- bare NiO(100), etch step *Ni + *OH + HCl(g) → *Ni-Cl + H2O(g) (HCl turning OH into H2O; once the site has reacted with 1 HCl), 1.38 nm² cell: r2SCAN+rVV10 (remark: no Hubbard U) interatomic Ni-Cl distance in the activated complex (bond made by the reaction) 2.41 Å, interatomic O-H distance in the activated complex (bond made by the reaction) 1.31 Å, interatomic Cl-H distance in the activated complex (bond cleaved by the reaction) 1.49 Å, length of the shortest of 3 scissile O-Ni bonds in the transition-state geometry 2.22 Å, length of the longest of 3 scissile O-Ni bonds in the transition-state geometry 2.29 Å, lower bound on the imaginary-mode wavenumber of the transition state 504 cm⁻¹